Computed values

Task: estimate the r2SCAN+rVV10 result for initially bare Mo(110), after adsorbing 7.2 F per nm² (0.84 nm² cell) (remark: from a provisional projection).
Answer: mean ICOHP of the intact back bonds to Mo before the modification (surface Mo bonded to 1 F of the added atoms) -2.27 eV and mean ICOHP of the intact back bonds to Mo after the modification (surface Mo bonded to 1 F of the added atoms) -2.21 eV